| crystal | system | method | ∠(Si–S–Si) [degrees] |
|---|---|---|---|
| α-quartz silicon dioxide | S(O) center, charge 0, C1 symmetry, atom: the defect's S, with 2 Si as neighbours | r2SCAN meta-GGA | 113 |